Simulation summary

| Formula | System | Functional | Remark | Result |
|---|---|---|---|---|
| the reaction Mo(NH3)P* → Mo(NH3)* + P* on Mo/N-terminated β-Mo2N(001) | - | harmonic transition-state theory on RPBE//rev-vdW-DF2 | an earlier saddle may be higher; no saddle was found on the path | log10 of the forward rate constant in s⁻¹ (200 °C) 9.1; log10 of the forward rate constant in s⁻¹ (300 °C) 10.1; log10 of the forward rate constant in s⁻¹ (400 °C) 10.8; log10 of the backward rate constant in s⁻¹ (300 °C, per site at unit coverages) 10.8 |
| reaction Ir(MeCp)(cod)* → Ir(cod)* + (MeCp)* on Ir(211) | cod: 1,5-cyclooctadiene | harmonic transition-state theory on rev-vdW-DF2 | this method missed its lab check on barriers; an adsorbate's ring lies on the surface, and has nearly left its metal | log10 of the forward rate constant in s⁻¹ (200 °C) 10.1; log10 of the forward rate constant in s⁻¹ (300 °C) 10.6; log10 of the forward rate constant in s⁻¹ (400 °C) 11.0 |
| bond-breaking step that turns adsorbed CH2CHCC into adsorbed CHCHCC plus hydrogen adatom on Al/Ru-terminated RuAl(110) | - | harmonic transition-state theory on RPBE//rev-vdW-DF2 | - | log10 of the forward rate constant in s⁻¹ (200 °C) 11.7; log10 of the forward rate constant in s⁻¹ (300 °C) 12.0; log10 of the forward rate constant in s⁻¹ (400 °C) 12.2; log10 of the backward rate constant in s⁻¹ (300 °C, per site at unit coverages) 8.6 |
| reaction SiH3N(CH3)2* → N(CH3)2* + SiH3* on Ni-terminated δ-Ni2Si(100) (axes b < a < c) precovered with 2.9 PF3 per nm² | 1.05 nm² cell | harmonic transition-state theory on optB88-vdW//rev-vdW-DF2 | the same calculation in rev-vdW-DF2 missed its lab check on clean surfaces' barriers; the layer rearranges into a higher form than its reference, and a lower one may exist; an adsorbed state may be short-lived; it may split as it lands; may be too fast, as any rise to the separated fragments isn't counted | log10 of the forward rate constant in s⁻¹ (200 °C) 4.2; log10 of the forward rate constant in s⁻¹ (300 °C) 5.7; log10 of the forward rate constant in s⁻¹ (400 °C) 6.8 |